Computed values

r²SCAN+rVV10 gives LuNaO2 (No. 166) a V/N of 12.9 Å^3/atom. r²SCAN+rVV10 gives Bi2Br2O4Pb (No. 68) a net magnetic moment μ of 0.00 μ_B/atom. HSE06 gives AuCsTe (No. 194) a calculated band gap of 0.08 eV. r²SCAN+U+rVV10 predicts that double perovskite Ca2CrO6W has a calculated min. direct gap of 1.12 eV. r²SCAN+rVV10 gives O2PbSn (No. 129) a V/N of 18.6 Å^3/atom. r²SCAN predicts that Gd2Ga9 (P-62m) has a calculated density of 7.18 g cm⁻³, an E_coh of 3.40 eV per atom and a D(E_F) of 0.30 per eV per atom. PBE predicts that V5N2H4 (I4/mmm) has a net magnetic moment μ of 0.00 μ_B/atom. r²SCAN predicts that GeMn2Zn (No. 123) has a heat of formation of -0.13 eV per atom. r²SCAN+rVV10 gives orthorhombic perovskite F3HgK a calculated density of 5.85 g cm⁻³ and an E_coh of 3.07 eV per atom. r²SCAN predicts that HfMnRh2 (No. 123) has a largest site-resolved magnetic moment of 4.07 μB, a saturation magnetic polarisation J_s of 0.89 T, an absolute DOS spin polarization at E_F of 55 % and a ferromagnetic stabilization energy relative to the lowest competing magnetic order of 25 meV per magnetic atom. r²SCAN+rVV10 gives AgCuK2O4 (No. 65) a calculated density of 4.50 g cm⁻³, an energy relative to competing phases of 7 meV atom⁻¹ and an E_coh of 3.56 eV per atom. r²SCAN predicts that LaFe3Si2 (P6/mmm) has a V/N of 15.5 Å^3/atom.